Simulation summary

crystal, system, method, remark, result
otherwise hydrogen-terminated Si(001) 2x1 surface, "reaction SiH2Cl2(g) → SiHCl2* + H* (dissociative adsorption) at the two atoms of one dimer (bare Si and bare Si), 2.36 nm² cell", transition-state theory on r2SCAN+rVV10, this method missed its lab check on barriers, log10 k_ads→TS (k in s⁻¹) at 800 °C 11.5; log10 k_ads→TS (k in s⁻¹) at 1000 °C 11.6
amorphous SiO2 with 4.1 OH/nm², "reaction O-H* + O-Zr(C5H5)(NMe2)2* → (O)2Zr(C5H5)(NMe2)* + HNMe2 (later ligand exchange; following O-H* + ZrCp(NMe2)3 → O-Zr(C5H5)(NMe2)2* + HNMe2; the grafted Zr is bonded to one O of the surface), 1.45 nm² cell", transition-state theory on r2SCAN+rVV10, this method missed its lab check on barriers; one patch of a glass that a learned potential made, base-10 logarithm of the barrier-crossing rate constant in s⁻¹ at 100 °C 9.0; base-10 logarithm of the barrier-crossing rate constant in s⁻¹ at 200 °C 9.8; base-10 logarithm of the barrier-crossing rate constant in s⁻¹ at 300 °C 10.3; base-10 logarithm of the barrier-crossing rate constant in s⁻¹ at 400 °C 10.7
"otherwise chlorine-covered, 2×1-reconstructed (001) surface of silicon", "reaction Br* + H* → HBr(g) (recombinative desorption) at the two atoms of one dimer (Ge-Br and Ge-H), 2.36 nm² cell", transition-state theory on HSE06-D3(BJ)//r2SCAN+rVV10 with a ωB97M-V cluster correction, r2SCAN+rVV10 missed its lab check on barriers; the products lie above the transition state, common logarithm of the barrier-crossing rate coefficient in s⁻¹ at 400 °C -0.4; common logarithm of the barrier-crossing rate coefficient in s⁻¹ at 600 °C 2.7; common logarithm of the barrier-crossing rate coefficient in s⁻¹ at 800 °C 4.7; common logarithm of the barrier-crossing rate coefficient in s⁻¹ at 1000 °C 6.1